{"formula": "a-Si3N4 slab terminated by NH2 (4.3 nm⁻²) and NH (4.3 nm⁻²)", "case": "reaction [C4H7O2]* + HfCl4 → Cl* + [C4H7O2]HfCl3 at a full inhibitor layer of butanoic acid (bound by nPrCOOH + NH2* → C4H7O2* + NH3; 4.3 per nm²), less one molecule per cell,, 1.16 nm² cell", "xc": "r2SCAN+rVV10", "remark": "not checked against measurements; an unconfirmed saddle; its edge-sharing tetrahedra may be unusually reactive; one patch of a glass that a learned potential made; the slab has a lower form", "ΔE‡ relative to the separated reactants [eV]": 0.50, "activation energy from the adsorbed state [eV]": 1.99}
{"formula": "amorphous SiO2 with 4.1 OH per nm²", "case": "reaction [C2H3O2]* + MoO2Cl2 → Cl* + [C2H3O2]MoO2Cl at a full inhibitor layer of acetic acid (bound by AcOH + OH* → C2H3O2* + H2O; 3.4 per nm²), less one molecule per cell,, 1.45 nm² cell", "xc": "ωB97M-V//r2SCAN+rVV10", "remark": "not checked against measurements; one patch of a glass that a learned potential made; the slab has a lower form", "ΔE‡ relative to the separated reactants [eV]": 0.69, "activation energy from the adsorbed state [eV]": 1.55, "energy change of reaction from isolated reactants to adsorbed products [eV]": -0.74, "ΔE_rxn (separated reactants → separated products) [eV]": 0.30}
{"formula": "a-Al2O3 (7.2 OH/nm²)", "case": "reaction O-[C4H12NSi]* + Hf(NMe2)4 → O-Hf(NMe2)3* + [C4H12NSi]NMe2 (Hf(NMe2)4 = tetrakis(dimethylamido)hafnium) at a full inhibitor layer of bis(dimethylamino)dimethylsilane (bound by SiMe2(NMe2)2 + H* → SiC4H12N* + C2H7N; 1.8 per nm²), 1.11 nm² cell", "xc": "ωB97M-V//r2SCAN+rVV10", "remark": "not checked against measurements; from a constrained structure, not a true saddle; one patch of a glass that a learned potential made; the slab has a lower form", "ΔE‡ relative to the separated reactants [eV]": 0.95, "activation energy from the adsorbed state [eV]": 1.66}
{"formula": "Ru (0001), bare", "case": "reaction Ru(chd)(CO)3 → C9H7O3Ru* + H* (by C-H scission; Ru(chd)(CO)3 = tricarbonyl(1,3-cyclohexadiene)ruthenium) at a full inhibitor layer of ethanol (bound by EtOH → C2H5O* + ½ H2; 5.7 per nm²), less one molecule per cell,, 1.57 nm² cell", "xc": "rev-vdW-DF2//r2SCAN+rVV10", "remark": "not checked against measurements; an unconfirmed saddle; the inhibitors move aside, over an unknown barrier", "ΔE‡ relative to the separated reactants [eV]": 0.55, "activation energy from the adsorbed state [eV]": 1.16, "shift of the transition-state energy by the inhibitor, inhibited less uninhibited surface, each at its best site [eV]": 2.96}
{"formula": "bare W(110)", "case": "reaction [C4H10O3P]H* + Ru(EtCp)2 → [C4H10O3P]Ru(EtCp)* + EtCpH (Ru(EtCp)2 = bis(ethylcyclopentadienyl)ruthenium) at a full inhibitor layer of butylphosphonic acid (bound by BuPO3H2 → PC4H10O3* + ½ H2; 5.4 per nm²), less one molecule per cell,, 1.48 nm² cell", "xc": "rev-vdW-DF2//r2SCAN+rVV10", "remark": "not checked against measurements; from a constrained structure, not a true saddle; the reference layer relaxed to a lower form", "ΔE‡ relative to the separated reactants [eV]": 5.46, "activation energy from the adsorbed state [eV]": 5.96}
{"formula": "Mo (110), bare", "case": "reaction AcOH → C2H3O2* + H* (by C-H scission; AcOH = acetic acid), 1.12 nm² cell", "xc": "optB88-vdW//r2SCAN+rVV10", "remark": "r2SCAN+rVV10 missed its lab check on barriers", "ΔE‡ relative to the separated reactants [eV]": -0.94}
{"formula": "a-HfO2 (6.7 OH/nm²)", "case": "reaction O-H* + Ru(tmm)(CO)3 → O-Ru(CO)3(tmm·H)* (Ru(tmm)(CO)3 = tricarbonyl(trimethylenemethane)ruthenium) at a full inhibitor layer of acetylacetone (enol) (bound by Hacac + OH* → C5H7O2* + H2O; 3.3 per nm²), 1.19 nm² cell", "xc": "HSE06-D3(BJ)//r2SCAN+rVV10", "remark": "not checked against measurements; a higher saddle may lie on the way; a surface atom is drawn up, over an unknown barrier; an unconfirmed saddle; one patch of a glass that a learned potential made", "ΔE‡ relative to the separated reactants [eV]": 2.57, "activation energy from the adsorbed state [eV]": 3.15, "shift of the transition-state energy by the inhibitor, inhibited less uninhibited surface, each at its best site [eV]": 2.18}
{"formula": "amorphous Ta2O5 with 4.7 OH per nm²", "case": "reaction Ru(tmm)(CO)3 → Ru(tmm)(CO)2* + CO (Ru(tmm)(CO)3 = tricarbonyl(trimethylenemethane)ruthenium) at a full inhibitor layer of (dimethylamino)trimethylsilane (bound by SiMe3(NMe2) + H* → SiC3H9* + C2H7N; 3.9 per nm²), 1.27 nm² cell", "xc": "optB88-vdW//r2SCAN+rVV10", "remark": "not checked against measurements; from a constrained structure, not a true saddle; one patch of a glass that a learned potential made; the slab has a lower form", "ΔE‡ relative to the separated reactants [eV]": 5.45, "activation energy from the adsorbed state [eV]": 6.18, "shift of the transition-state energy by the inhibitor, inhibited less uninhibited surface, each at its best site [eV]": 4.91}
{"formula": "Cu (111), bare", "case": "reaction [C4H10N]* + Ru(EtCp)2 → EtCp* + [C4H10N]Ru(EtCp) (Ru(EtCp)2 = bis(ethylcyclopentadienyl)ruthenium) at a full inhibitor layer of butylamine (bound by BuNH2 → C4H10N* + ½ H2; 6.1 per nm²), less one molecule per cell,, 1.48 nm² cell", "xc": "rev-vdW-DF2//r2SCAN+rVV10", "remark": "not checked against measurements; a higher saddle may lie on the way; an inhibitor lifts off the surface, over an unknown barrier; from a constrained structure, not a true saddle; includes a rearrangement of the surface; the reference layer relaxed to a lower form; the top may be a constrained point on the way into the layer", "ΔE‡ relative to the separated reactants [eV]": 2.17, "activation energy from the adsorbed state [eV]": 2.84}